Simulation summary

AcOCl [P4/nmm, no. 129] | rev-vdW-DF2 | density ρ 7.25 g/cm³ | formation energy with respect to competing phases -227 meV/atom [measured: density = 7.23 g/cm³ (PbFCl type, X-ray density from lattice constants, X-ray diffraction)]
VTc(SO4)3 [R3, no. 146] | r²SCAN | density ρ 3.25 g/cm³ | formation energy with respect to competing phases 16 meV/atom | cohesive energy Ec 4.74 eV atom⁻¹ | N(EF) 0.27 per eV per atom
Cs3NiCl5 [Cmcm] | r2SCAN+U | density ρ 3.68 g/cm³ | formation energy with respect to competing phases 49 meV/atom
LiGaO2 [P41212, no. 92] | GGA-PBEsol | density ρ 4.03 g/cm³ [measured: LiGaO2 (phase not stated): density = 4187 kg/m³ (single crystal, orthorhombic 2mm)]
La2NiO3F2 [Cccm, no. 66] | GGA-PBE | density ρ 6.46 g/cm³ | formation energy with respect to competing phases 176 meV/atom | cohesive energy Ec 6.03 eV atom⁻¹
As2O3 [Fdd2, no. 43] | r2SCAN+rVV10 | density ρ 3.93 g/cm³ | cohesive energy Ec 4.21 eV atom⁻¹ [measured: As2O3 (phase not stated): density = 3860 kg/m³ (293 K), cohesive energy = 4.16 eV per atom (heats of formation)]
Ti2AsSe2 [R-3m, no. 166] | r2SCAN+rVV10 | density ρ 5.43 g/cm³ | cohesive energy Ec 4.85 eV atom⁻¹ | N(EF) 0.497 per eV per atom
HfTiSe6 [Pm, no. 6] | r2SCAN+rVV10 | density ρ 6.40 g/cm³ | formation energy with respect to competing phases 14 meV/atom | cohesive energy Ec 4.54 eV atom⁻¹
CaCuGe2O6 [C2/c, no. 15] | r²SCAN | density ρ 4.79 g/cm³ | formation energy with respect to competing phases 47 meV/atom | cohesive energy Ec 5.01 eV atom⁻¹
CsBaBr3 [Cmcm, no. 63] | r2SCAN+rVV10 | density ρ 4.06 g/cm³ | formation energy with respect to competing phases 60 meV/atom | cohesive energy Ec 3.79 eV atom⁻¹ [measured: CsBaBr3 (phase not stated): density = 3.8 g/cm³ (single crystal, Eu-doped)]
KYSiS4 [P21, no. 4] | r²SCAN | density ρ 2.72 g/cm³ | formation energy with respect to competing phases -37 meV/atom | cohesive energy Ec 4.70 eV atom⁻¹
MnV2F6 [P42/mnm, no. 136] | GGA-PBE | density ρ 3.85 g/cm³ | formation energy with respect to competing phases 144 meV/atom | cohesive energy Ec 4.82 eV atom⁻¹